baddeleyite-type hafnium dioxide, interstitial tantalum by HSE => distance from the Ta atom to its nearest neighbour, O (charge -1) 2.09 Å
tetragonal barium titanium oxide (space group P4mm, #99), tantalum substituting for barium by DD-RSH-CAM (remark: the perfect host is probably unstable at 0 K; this charge state isn't settled) => distance from the Ta atom to its nearest neighbour, O (charge +3) 1.89 Å, displacement of the Ta atom from the lattice site (charge +3) 0.98 Å, distance from the Ta atom to its nearest neighbour, O (charge +2) 1.90 Å, displacement of the Ta atom from the lattice site (charge +2) 0.99 Å
Ta on Mo's site beside O on S's site in free-standing monolayer 2H-MoS2 by HSE (remark: such sites, shapes and spins missed their lab check) => distance from the Ta atom to its nearest neighbour, O (charge +1) 2.01 Å, Bader charge of the Ta atom (charge +1) 2.06 e, distance from the O atom to its nearest neighbour, Ta (charge +1) 2.01 Å, Bader charge of the O atom (charge +1) -1.14 e, net spin moment (charge 0) 1 μB, distance from the Ta atom to its nearest neighbour, O (charge 0) 2.00 Å